* silver tellurate [C2/m, no. 12], T/K = 300: r²SCAN lattice thermal conductivity (a) 3.2 W/(m K), lattice thermal conductivity (b) 7.3 W/(m K), lattice thermal conductivity (c) 2.4 W/(m K)
* silver sulfide iodide [R3, no. 146]: r²SCAN highest polar longitudinal frequency 262 cm-1
* AgCrF4 [P21/c]: r²SCAN+U isochoric specific heat at 298 K 0.533 J/(g K)
* Rb2AgSb [Cmcm], at 300 K: r²SCAN+rVV10 lattice thermal conductivity (a) 0.92 W/(m K), lattice thermal conductivity (b) 0.64 W/(m K), lattice thermal conductivity (c) 0.79 W/(m K)